| Formula | Space group | System | Method | Remark | Result |
|---|---|---|---|---|---|
| SrY<sub>8</sub>Co<sub>4</sub> intermetallic | #87 | - | DFT (r2SCAN) | - | crystallographic density D<sub>x</sub> 4.65 g/cc; energy above the lowest-energy combination of other phases 155 meV atom⁻¹; cohesive energy 4.04 eV/atom; density of states at the Fermi level 0.81 per eV per atom |
| lithium zirconium telluride LiZr<sub>3</sub>Te<sub>6</sub> | #162 | - | rev-vdW-DF2 | - | magnetic moment per atom 0.0 μ_B/atom |
| MgHgTe2 | I-42d | - | QSGW with the vertex | - | vertex-corrected QSGW band gap 1.94 eV; smallest direct gap in vertex-corrected quasiparticle self-consistent GW 1.94 eV |
| ordered In<sub>0.75</sub>Al<sub>1.25</sub>O<sub>3</sub> | #230 | - | DFT (r2SCAN) | - | volume per atom 10 Å^3/atom |
| cobalt chromium selenide CoCr<sub>2</sub>Se<sub>4</sub> | #12 | - | DFT (r2SCAN) | - | K<sub>0</sub> 67 GPa |
| sodium erbium titanium oxide NaErTi<sub>2</sub>O<sub>6</sub> | #31 | gap: HSE06, wavelength: 589, thickness: 500 | r²SCAN with independent particles and HSE06's gap, at 589 nm | 4f levels left out | refractive index at 589 nm (for photon energies below the direct gap) 2.289; double refraction at 589 nm (if that is longer than the direct-gap wavelength) 0.073 |
| Hf2GaSb3 | P-4m2 | - | r²SCAN, with independent particles | - | extinction coefficient κ of the film at a wavelength of 365 nm 2.76; Re(ñ) of the film at 365 nm 3.64 |
| lanthanum tin iodide La<sub>4</sub>Sn<sub>2</sub>I<sub>3</sub> | #164 | - | r²SCAN+rVV10 | - | crystallographic density D<sub>x</sub> 5.70 g/cc; energy above the lowest-energy combination of other phases 15 meV atom⁻¹; cohesive energy 4.45 eV/atom; density of states at the Fermi level 0.33 per eV per atom |